| formula | symmetry | method | electrons outside the atoms per formula unit |
|---|---|---|---|
| KIrP | P4/nmm, #129 | r2SCAN+rVV10 | 0.05 |